Simulation summary

C7H4Br2O [P21/m] was studied in r²SCAN+D3(BJ), where its calculated Eg (direct) equals 2.332 eV.
Within r²SCAN0, CS2 [P4_2/mnm, No. 136] (under 2 GPa pressure) is found to have a calculated Eg (direct) of 4.440 eV.